| formula | space group | case | method | remark | result |
|---|---|---|---|---|---|
| diamond cubic Si | Fd-3m | Cu on Si's site, charge -2, spin 1/2, about Cs symmetry, nucleus: Si with 4 Si at 2.36 to 2.37 Å, 5.72 Å from the atom with the most spin, mean of 2 alike | DD-PBE0 on HSE06 geometries | - | spin density integrated over the atom's Voronoi cell 0.037 electrons |
| Pt | - | Cd_Pt defect | DFT (PBEsol) | this method missed its lab check | formation energy change ΔE_form for a -1.5% hydrostatic change in cell volume 70 meV; formation energy change ΔE_form for a +1.5% hydrostatic change in cell volume -72 meV; E_f(ε) − E_f(0) for biaxial strain ε = -2% in the (111) plane 93 meV; E_f(ε) − E_f(0) for biaxial strain ε = +2% in the (111) plane -50 meV; ΔE^f (σ ∥ [100], ε = -1%) 8 meV; ΔE^f (σ ∥ [100], ε = +1%) -8 meV |
| layer of C adatoms on the Si-terminated (112) surface of tetragonal MoSi2 | - | 1.24 nm² cell | RPBE//rev-vdW-DF2 | not checked against measurements | average formation energy per adsorbate at a coverage of 0.8 nm⁻², relative to gas-phase CH4 and H2 2.59 eV |
| an O vacancy near the interface of SiO2 on GaN(1-100) | - | 1.4 Å into the amorphous SiO2 from interface 2, at a site bonded to 2 Si | HSE06 hybrid DFT | one site in one model; this method missed its lab check; includes rebonding | configuration coordinate displacement ΔQ for the +2/0 transition 13.5 amu^½ Å |
| iridium (211) surface with adsorbed HCOO | - | 1.09 nm² cell | optB88-vdW//rev-vdW-DF2 | - | mean energy of formation per adspecies at a surface density of 8.2 nm⁻², relative to H2O(g), CH4(g) and H2(g) 1.18 eV; mean energy of formation per adspecies at a surface density of 9.1 nm⁻², relative to H2O(g), CH4(g) and H2(g) 1.38 eV; mean energy of formation per adspecies at a surface density of 11.0 nm⁻², relative to H2O(g), CH4(g) and H2(g) 1.73 eV |
| N on O's site in amorphous Ga-Zn oxide (Ga:Zn = 5:1) | - | at an O site originally bonded to Ga at 1.79 Å, Ga at 1.88 Å, Ga at 1.91 Å, Fermi level at the conduction band minimum, against ½N2 and ½O2 | HISS | a learned potential made the glass; not checked against measurements, and a related check on crystals missed; one site in one model | energy required to form the defect in charge state +1 7.37 eV; energy required to form the defect in charge state -1 2.54 eV |
| (0001) slab in vacuum with 6 cation layers cleaved from bulk wurtzite ZnO (space group P6_3mc) | - | 2×2 cell, with 2 × (NH2⁻ added on the positive face and H⁺ added on the negative face) per 36 Å² cell | r2SCAN on r2SCAN+rVV10 geometries | not checked against measurements; rough, as the bare film leaves this phase | adsorption energy ΔE_ads of NH3 on the bare slab, normalized per pair of surface charges added (negative if stabilizing) -2.437 eV |
| the reaction Ta(CH3)3Cl2* + H* → Ta(CH3)2Cl2* + CH4* on Al-terminated Al3Ta(110) | - | - | harmonic transition-state theory on rev-vdW-DF2 | this method missed its lab check on barriers | log10 of the site-normalized backward rate constant in s⁻¹ at unit coverages, 300 °C -11.5 |
| gas-phase dissociative ionization e⁻ + (CH2SiCl2)2 → C2H3Cl4Si2 (SMILES Cl[Si]1(Cl)[CH][Si](Cl)(Cl)C1) + H⁺ + 2 e⁻ | - | parent molecule: 1,1,3,3-tetrachloro-1,3-disilacyclobutane | CCSD(T)//ωB97X-D3(BJ) | not checked against measurements | thermodynamic threshold (T = 0 K) 17.84 eV |
| the aqueous equilibrium [RuO(OH)4] ⇌ [RuO3(OH)(H2O)]⁻ + H⁺ | - | - | PBE0-D3(BJ)/SMD//B3LYP-D4 with 12 explicit outer waters | the same calculation in ωB97M-V/SMD missed its lab check; the method's mean absolute error on like measurements is 2.2 log units; a structure keeps a stray imaginary mode | pKa (25 °C) 1.2 |
| intermediate formed when HI oxidatively adds to Ni(PF3)3 in the gas phase to afford NiHI(PF3)3 | - | singlet, with both the old and the new bonds | ωB97M-V//ωB97X-D3(BJ) | not checked against measurements | H_rel (298 K, separated reactants as zero) -53.6 kJ/mol |
| amorphous 2:1:2 indium-gallium-zinc oxide | - | In atom (bonded to 5 O and 1 H; to 6 O without the defect; 2.31 Å from the defect) at an O vacancy holding one H (charge -1; as H on metal; the missing O was bonded to 2 In, 1 Ga and 1 Zn; nearest metals Zn at 1.9 Å, In at 2.0 Å, In at 2.5 Å, Ga at 2.6 Å and Zn at 3.2 Å) | HSE06 on r2SCAN geometries | such values missed their lab check, which had only other elements; a learned potential made the glass; metals trap two of the electrons, and in HSE06 such forms are almost never as stable as charge +1 | indium-115 quadrupolar coupling C_Q 212 MHz |